Compound; Space group; System; Functional; Remark; Specific surface energy [J/m2]
rhombohedral ordered AlP₀.₂₅As₀.₅Sb₀.₂₅ (112̄0); R3m; 6.1 Å thick layer; DFT (r2SCAN); doubtful: it includes the strain energy of another functional's geometry; 0.82
tetragonal NbRu₂Al (110); P4/mmm; 6.6 Å thick layer; DFT (LDA); doubtful: it includes the strain energy of another functional's geometry; 2.70
trigonal ordered CdS₀.₅Se₀.₅ (112̄0); P3m1; 8.6 Å thick layer; PET-OMAD-S (machine-learned potential); -; 0.32
cubic Th (110); Fm3̄m; 5.3 Å thick layer; WC; doubtful: it includes the strain energy of another functional's geometry; 1.43